## Y₂SbSe (Pmmn, orthorhombic)
r2SCAN+rVV10 results
magnetic moment: 0.00 μB/atom

## Cu₈Ga₇AlO₁₆ (P1, triclinic)
r2SCAN results
magnetic moment: 0.00 μB/atom

## NdBN (Cmcm, orthorhombic)
r2SCAN results
remark: 4f moments left out
magnetic moment: 0.00 μB/atom

## SrMg2Au4 (I4/mmm)
r2SCAN results
magnetic moment: 0.00 μB/atom

## CdTi₃N₂ (P6₃/mmc, hexagonal)
LDA results
magnetic moment: 0.00 μB/atom

## NiNb₄Se₈ (P6₃/mmc, hexagonal)
r2SCAN+rVV10 results
magnetic moment: 0.13 μB/atom

## Ca3Ga2Sn2 (Immm)
r2SCAN results
magnetic moment: 0.00 μB/atom

## Y₄Ti₃SnO₁₄ (R3̄m, rhombohedral)
r2SCAN+U results
magnetic moment: 0.00 μB/atom

## Sc₅GaS₄ (I4/m, tetragonal)
r2SCAN+rVV10 results
magnetic moment: 0.00 μB/atom

## Si2Te (I-42m)
r2SCAN+rVV10 results
magnetic moment: 0.00 μB/atom

## ZnGa₂GeN₄ (I4̄2m, tetragonal)
HSE06+D3 results
magnetic moment: 0.00 μB/atom

## InGeSe3 (R-3)
r2SCAN+rVV10 results
magnetic moment: 0.00 μB/atom

## Ti₄TaC₅ (I4/m, tetragonal)
r2SCAN results
magnetic moment: 0.00 μB/atom

## monoclinic LaCu₆
r2SCAN results
magnetic moment: 0.00 μB/atom

## Bi₇Ru₁₆TaO₄₈ (P3̄1m, trigonal)
r2SCAN results
magnetic moment: 0.00 μB/atom

## CsPbIBr₂ (P4/mbm, tetragonal)
r2SCAN+rVV10 results
magnetic moment: 0.00 μB/atom

## In₂SbSe (P4/mmm, tetragonal)
r2SCAN+rVV10 results
magnetic moment: 0.00 μB/atom

## Na₂YSn(PO₄)₃ (Cc, monoclinic)
HSE06 results
magnetic moment: 0.00 μB/atom

## BaAl₂Ge₂ (I4/mmm, tetragonal)
r2SCAN results
magnetic moment: 0.00 μB/atom

## Ca₇FeRu₁₆O₄₈ (P3̄1m, trigonal)
r2SCAN results
remark: the magnetic order is undecided
magnetic moment: 0.06 μB/atom

## HoNiHg (P-62m)
r2SCAN results
remark: 4f moments left out
magnetic moment: 0.00 μB/atom

## Sr₅Ti₅O₁₃ (P1̄, triclinic)
r2SCAN results
magnetic moment: 0.17 μB/atom

## CdZn2Se3 (Cc)
r2SCAN results
magnetic moment: 0.00 μB/atom

## MgZnS₂ (Pmn2₁, orthorhombic)
r2SCAN+rVV10 results
magnetic moment: 0.00 μB/atom